Calculations on the reaction La* + 3 F* + H2(g) → La vacancy + LaHF2(g) + HF(g) at a top La atom (originally bonded to 9 F) on LaF3(0001) (1.33 nm² cell) with HSE06-D3(BJ)//r²SCAN+rVV10 (remark: r2SCAN+rVV10 missed its lab check on which materials etch) yield an overall reaction energy per atom removed of 8.20 eV.
Calculations on the reaction Ga* + 3 F* + 2 NH3(g) → Ga vacancy + GaF3(NH3)2(g) at a top Ga atom (originally bonded to 5 F) on GaF3(01-12) at its fivefold site (2.01 nm² cell) with ωB97M-V//r²SCAN+rVV10 (remark: not checked against measurements) yield an overall reaction energy per atom removed of 1.94 eV.
With rev-vdW-DF2//r²SCAN+rVV10, we obtain for the reaction Zn* + 2 Cl* + 2 NMe3(g) → Zn vacancy + ZnCl2(NMe3)2(g) at a top Zn atom (originally bonded to 4 Cl) on ZnCl2(100) (δ polymorph) (cell area 1.82 nm²) (remark: not checked against measurements) an overall reaction energy per atom removed of 0.33 eV.
With ωB97M-V//r²SCAN+rVV10, we obtain for the reaction Hf* + 4 F* + 4 Sn(acac)2(g) → Hf(acac)4(g) + 4 SnF(acac)(g) at the added Hf atom (originally bonded to 6 F) on (100) surface of HfF4 with one extra HfF4 unit (cell area 1.52 nm²) (remark: r2SCAN+rVV10 missed its lab check on which materials etch) an overall reaction energy per atom removed of 1.13 eV.
Calculations on the reaction Ni* + 2 Cl* + 2 NH3(g) → NiCl2(NH3)2(g) at the added Ni atom (originally bonded to 4 Cl) on NiCl2(10-14) with one added NiCl2 unit (1.44 nm² cell) with ωB97M-V//r²SCAN+rVV10 (remark: not checked against measurements; another spin state is close in energy) yield an overall reaction energy per atom removed of -0.82 eV.
With RPBE//r²SCAN+rVV10, we obtain for the etch reaction SrF2(s) + C2H6(g) → SrF(C2H5)(g) + HF(g) of SrF2 (bulk) [Fm-3m] (remark: only r2SCAN+rVV10 has a lab check's verdict) an overall reaction energy per atom removed of 6.15 eV.
Calculations on the reaction Ga* + 3 F* + NH3(g) → Ga vacancy + GaF3(NH3)(g) at a top Ga atom (originally bonded to 3 F and 2 O) on fluorinated β-Ga2O3(010) with 11.6 F/nm² (cell area 1.37 nm²) with RPBE//r²SCAN+rVV10 (remark: not checked against measurements; the surface is metastable, as it has a lower form) yield an overall reaction energy per atom removed of 0.91 eV.
With HSE06-D3(BJ)//r²SCAN+rVV10, we obtain for the reaction In* + 3 HCl(g) + 2 CO(g) → In vacancy holding 3 H + InCl3(CO)2(g) at a top In atom (originally bonded to 5 O) on clean (111) surface of bixbyite In2O3 (cell area 1.78 nm²) (remark: not checked against measurements) an overall reaction energy per atom removed of -2.09 eV.
With HSE06-D3(BJ)//r²SCAN+rVV10, we obtain for the reaction Al* + 3 F* + 2 HCOOH(g) → Al vacancy + AlF(HCOO)2(g) + 2 HF(g) at a top Al atom (originally bonded to 5 F) on α-AlF3(01-12), 5c site (cell area 1.92 nm²) (remark: r2SCAN+rVV10 missed its lab check on which materials etch) an overall reaction energy per atom removed of 5.01 eV.
Calculations on the etch reaction MnCl2(s) + 2 CO(g) → MnCl2(CO)2(g) of MnCl2 (bulk) [R-3m] with RPBE//r²SCAN+rVV10 (remark: only r2SCAN+rVV10 has a lab check's verdict; another spin state is close in energy) yield an overall reaction energy per atom removed of 0.35 eV.
With r²SCAN+rVV10, we obtain for the reaction Sn* + 4 F* + HCOOH(g) → Sn vacancy + SnF3(HCOO)(g) + HF(g) at a top Sn atom (originally bonded to 5 O and 1 F) on fluorinated rutile SnO2(110) (9.3 F/nm²) (cell area 1.29 nm²) (remark: this method missed its lab check on which materials etch; sensitive to the slab's thickness) an overall reaction energy per atom removed of 5.72 eV.
With rev-vdW-DF2//r²SCAN+rVV10, we obtain for the reaction Al* + 3 F* + 3 HCOOH(g) → Al vacancy + Al(HCOO)3(g) + 3 HF(g) at a top Al atom (originally bonded to 2 O and 2 F) on amorphous Al2O3 with 7.2×10¹⁴ F atoms/cm² (cell area 1.11 nm²) (remark: r2SCAN+rVV10 missed its lab check on which materials etch; one patch of a glass that a learned potential made; the surface is metastable, as it has a lower form) an overall reaction energy per atom removed of 2.78 eV.